DFT results

a freestanding ZrO2 membrane with (010) faces and 6 cation layers, derived from the polar oIII polymorph (Pca2_1) (polar along c, each face carrying 1 H2O per 27 Å² surface cell) was studied in r2SCAN+rVV10 (remark: not checked against measurements), where its percent change in the distance between cation planes 1 and 2 with respect to the bulk (counting inward from each surface and averaging the two) equals -1.7 %, its percent change in the distance between cation planes 2 and 3 with respect to the bulk (counting inward from each surface and averaging the two) equals 0.2 % and its percent change in the distance between cation planes 3 and 4 with respect to the bulk (counting inward from each surface and averaging the two) equals -0.7 %.
Within HSE06, Ge on N's site in β-Si3N4 (P63/m) (on the N site with 3 Si neighbours at a mean 1.73 Å, net spin 0 μB at charge +3 and 1 μB at charge +2, in a metastable form at charge +3) (remark: a lower electronic state was found; one charge is never the lowest (negative U); one vibration describes it poorly; such values missed their lab check) is found to have a Huang–Rhys factor for lattice relaxation after the charge-state change +2 → +3, evaluated in charge state +3 of 31, an effective vibrational quantum ħΩ at charge +3 along the generalized coordinate Q between charge states +3 and +2 of 37 meV, a Huang–Rhys factor for lattice relaxation after the charge-state change +3 → +2, evaluated in charge state +2 of 43, an effective vibrational quantum ħΩ at charge +2 along the generalized coordinate Q between charge states +3 and +2 of 37 meV and a full width at half maximum of the emission band at 0 K for electron capture at charge +3 of 0.48 eV.
O_i point defect near the interface of a-HfO2 on a-In3GaZn2O8 (1.8 Å into the amorphous In3GaZn2O8 from interface 1, bonded to 1 Hf + 1 O at charge +2, bonded to 1 Hf + 2 Zn at charge -2) was studied in HISS (remark: one site in one model; the glass itself may hold the carrier; its depth differs with its charge; the same calculation in HSE06 missed its lab check), where its Fermi level above the amorphous In3GaZn2O8 VBM at which charge states +2 and 0 have equal formation energy equals 0.86 eV.
Within rev-vdW-DF2, CHC(CF3)O adsorbed on Ir(211) is found to have a closest C(ads)–Ir(surf) contact of 2.10 Å, a closest O(ads)–Ir(surf) contact of 2.11 Å, a C-H bond length of the adsorbed species of 1.10 Å, a longest C–C bond in the adsorbed species of 1.54 Å, a C-O bond length of the adsorbed species of 1.27 Å and a r_max(C–F), adsorbate-internal bonds of 1.35 Å.
Within r²SCAN, a hafnium atom occupying a nickel lattice site in cubic nickel monoaluminide (NiAl) (Pm-3m, #221) is found to have a QTAIM atomic charge q(Hf) of 0.89 e, a Hf magnetic moment of 0.0 μ_B, a relaxation volume ΔV_rel of 16.3 Å^3, a d_min(Hf-Al) of 2.68 Å and a d_min(Hf-Ni) of 2.79 Å.
Within LDA, polar orthorhombic ZrO2 containing Ce on 12.5% of the cation sites in a planar arrangement, adjacent cation planes normal to the b axis being filled in turn (Zr28Ce4O64 supercell, zero stress) is found to have a unit-cell edge length a of 5.237 Å, a b of 5.070 Å and a c-axis lattice parameter of 5.094 Å.
Lu-doped layered hexagonal AlN (50% of cation sites, layers held flat) (zero pressure, one Al24Lu24N48 SQS) was studied in r²SCAN (remark: not checked against measurements), where its unit-cell edge length a equals 3.593 Å and its c-axis lattice parameter equals 4.562 Å.
Within r2SCAN with semicore states, an O atom (bonded to 1 Ga and 2 Zn at 1.77 to 1.97 Å) in amorphous In-Ga-Zn oxide (In:Ga:Zn = 2:1:3) (defect-free, quenched sample 2) (remark: such values missed their lab check; a learned potential made the glass) is found to have a C_Q(¹⁷O) of 4.69 MHz.
The reaction [C2H5S]* + HfCl4 → Cl* + [C2H5S]HfCl3 at a full inhibitor layer of ethanethiol (bound by EtSH + OH* → C2H5S* + H2O; 3.3 per nm²) on amorphous HfO2 surface bearing 6.7 OH groups per nm² (lateral cell area: 1.19 nm²) was studied in ωB97M-V//r2SCAN+rVV10 (remark: not checked against measurements; from a constrained structure, not a true saddle; one patch of a glass that a learned potential made; the constraint may raise the top; the products lie above the transition state), where its apparent barrier (transition state vs. separated reactants) equals -0.68 eV.
Within transition-state theory on rev-vdW-DF2//r2SCAN+rVV10 (no better than guessing on published processes), the initial uptake of isopropoxodimethylaluminium with no inhibitor on clean Cu(111) vs. methylated amorphous SiO2 as a proxy for SiOCH, with Si-CH3 and OH densities of 2.8 and 1.4 nm⁻² (precursor partial pressure 10 Pa) (remark: this method missed its lab check on sticking probabilities; first steps on ideal surfaces, not a film's selectivity; one patch of a glass that a learned potential made; the limits are for a further step that takes 1 s or no time; the slab may have a lower form; this approach missed its lab check on selectivity; uptake on Cu(111) may be too high; uptake on SiOCH may be too high) is found to have a lower bound on log10(r_uptake on Cu(111) / r_uptake on SiOCH) at 250 °C of -1.3, a lower bound on log10(r_uptake on Cu(111) / r_uptake on SiOCH) at 350 °C of -1.9, an upper bound on log10 of the uptake-rate ratio, Cu(111) to SiOCH, at 250 °C of -0.1 and an upper bound on log10 of the uptake-rate ratio, Cu(111) to SiOCH, at 350 °C of -0.4.
Within r²SCAN, an O atom (bonded to 1 In and 2 Ga; 3.39 Å from the defect) at an O vacancy (charge 0; the missing O was bonded to 3 In and 1 Zn; nearest metals In at 1.9 Å, In at 2.0 Å, In at 2.4 Å, Zn at 2.7 Å and Ga at 3.6 Å) in non-crystalline In–Ga–Zn oxide with [In]:[Ga]:[Zn] = 4:1:1 (remark: such values missed their lab check; a learned potential made the glass; it may ionize in a larger cell) is found to have a C_Q(¹⁷O) of 4.53 MHz and an electric field gradient asymmetry parameter of 0.64.
Within HSE06-D3(BJ)//r2SCAN+rVV10, the etch step (*O)3Si(OH) + FNO(g) → (*O)3SiF + OH(NO)(g) (FNO replacing OH) on SiO2(101) (α-cristobalite) with a surface hydroxyl density of 4.9 nm⁻² in the form of single silanols (lateral cell area of 1.63 nm²) (remark: not checked against measurements) is found to have an adsorption energy before reaction (negative if bound) of -0.39 eV, an E_rxn, isolated reactants to isolated products of -0.51 eV, an overall reaction energy at the most favorable site found, separated reactants to separated products of -0.60 eV, a ΔE_rxn (separated reactants → adsorbed products, before desorption) of -0.91 eV and a product desorption energy of 0.40 eV.
Within PW6B95-D3(BJ)//ωB97X-D3(BJ), the gas-phase reaction WCl5 + cyclo[OSiH2OSiH2] → W(OSiH2OSiH2Cl)Cl4 (second reactant: a molecular model of a siloxane ring of two Si; surface modeled: silica) (remark: not checked against measurements; strong spin-orbit coupling is left out) is found to have a ΔH_rxn at 298 K of -156.6 kJ mol⁻¹.
Zn+Zr co-substituted rocksalt GaN (cation-site fractions: 12.5% Zn, 12.5% Zr) (zero pressure, one Ga36Zn6Zr6N48 SQS) was studied in r2SCAN+rVV10, where its mean Bader charge on Ga atoms equals 1.73 e, its mean Bader charge on Zr atoms equals 2.39 e, its mean Bader charge on Zn atoms equals 1.19 e and its mean Bader charge on N atoms equals -1.74 e.
Within CCSD(T)//ωB97X-D3(BJ), the gas-phase ion-pair formation e⁻ + ZnH(SiMe3) → Zn(SiMe3)⁺ + H⁻ + e⁻ (remark: not checked against measurements) is found to have a thermodynamic threshold (T = 0 K) of 8.45 eV.
Within B2GP-PLYP-D3(BJ)//ωB97X-D3(BJ), gaseous Ni(OH)2 (name: dihydroxonickel) (remark: the singlet is spin-contaminated, so the true gap is probably about twice this) is found to have an electronic energy of the singlet state with respect to the triplet state of 0.62 eV.
an O vacancy in amorphous InGaZnO4 (cooled at 270 K/ps) (168-atom sample no. 6, Fermi level at the conduction band minimum, against ½O2) was studied in HSE06 (remark: a learned potential made the glass; not checked against measurements), where its sum of the lowest formation energy and the long-range migration barrier, charge +2 equals 3.24 eV.
Within PW6B95-D3(BJ)//ωB97X-D3(BJ), the gas-phase reaction of WF6 with (CH3)2NNH2 to form W(CH3N(CH3)NH)F5 by proton transfer and HF elimination (remark: the same calculation in ωB97M-V missed its lab check on transition metals' reaction enthalpies) is found to have a ΔH_rxn at 298 K of -16.4 kJ mol⁻¹.
Within rev-vdW-DF2, Mo(C2H5)F2 on Mo(110) (remark: this method missed its lab check) is found to have an E_form using solid Mo and CH4, HF and H2 gases as references of -0.80 eV.
Within transition-state theory on r2SCAN+rVV10, the reaction [C4H7O]* + Hf(NMe2)4 → NMe2* + [C4H7O]Hf(NMe2)3* (Hf(NMe2)4 = tetrakis(dimethylamido)hafnium) at a full inhibitor layer of butanal (bound by butanal → C4H7O* + ½ H2; 3.8 per nm²) on bare Ru(0001) (1.57 nm² cell, gas at 10 Pa) (remark: not checked against measurements; from a constrained structure, not a true saddle; the product can fall back, so it assumes a further step that takes 1 s; with estimated vibrations) is found to have a log₁₀ of the net reaction rate per surface site (s⁻¹) at 150 °C, side reactions ignored of -15.3, a log₁₀ of the net reaction rate per surface site (s⁻¹) at 250 °C, side reactions ignored of -16.2 and a log₁₀ of the net reaction rate per surface site (s⁻¹) at 350 °C, side reactions ignored of -16.8.
Within RPBE, an O vacancy near the interface of Si4O5N2 on Si(001) (4.7 Å into the amorphous Si4O5N2 from interface 1, total charge 0, reaction: among the atoms of Si-Si + a free H atom, a step that forms Si-H) (remark: one path at one site in one model; a more direct path may be much lower; the start was held apart, and is no minimum; a doubtful saddle; no saddle lies above both ends; more than one step, with one saddle converged; not checked against measurements) is found to have an activation energy of the forward reaction of 0.00 eV.
a perovskite cell of 8 SrTiO3 units with 2 of its titanium atoms replaced by tin (one quasi-random cell, stress-free, space group Cmc21, pseudocubic axes a ≤ b ≤ c) was studied in LDA (remark: the same calculation in r2SCAN+rVV10 missed its lab check; the cell is polar, so this may be a frozen ferroelectric's response; omits the quantum motion that keeps real SrTiO3 non-polar), where its polar soft-mode frequency ωSM along a equals 99 cm-1, its soft-mode frequency along the b axis equals 69 cm-1, its soft-mode frequency along the c axis equals 69 cm-1, its relative weight of the soft mode in the phonon part of the permittivity (E ∥ a) equals 0.15, its fractional soft-mode contribution to ε_ion along b equals 0.48 and its Δε_soft/ε_ion along c equals 0.48.
Within DD-PBE0 on r2SCAN geometries, an Bi atom inserted into amorphous Si3N4 (charge -1, Fermi level at the gap centre, ⟨lowest-energy site⟩ averaged over the simulation cells) (remark: not checked against measurements; a learned potential made the glass; the guest binds to a flaw of the glass in some cells) is found to have an insertion energy relative to an isolated Bi atom of 2.08 eV.
The removal of one surface atom as SCl2(g) on 1L MoS2, chlorine-for-sulfur substitution, 1.4 atoms/nm² (lateral cell area of 1.40 nm²) was studied in RPBE//r2SCAN+rVV10 (remark: not checked against measurements; an upper bound), where its lowest removal energy found among the sites, with any ligands supplied by the surface equals 4.68 eV.